DFT results

RuIrCo4 [C2/m] | HSE03 | theoretical band gap 0.00 eV
InBi3Se2Te4 [Imm2] | r²SCAN | theoretical band gap 0.00 eV
Cd2Hg2STe3 [P3m1], +0.5% biaxial strain in the (0001) plane | PBE0-1/3+SOC | theoretical band gap 1.08 eV
KCaNb2O6 [Cmmm] | HSEsol | theoretical band gap 0.00 eV
Si3H12AlN [R3m] | evGW@r2SCAN | theoretical band gap 8.28 eV
SeBr3 [Cm] | r2SCAN+D3(BJ) | theoretical band gap 1.51 eV
Y3Ni4As4 [Immm] | HSEsol | theoretical band gap 0.00 eV
Sn3S4Te2 [P3m1] | HSE06+D3(BJ) | theoretical band gap 0.00 eV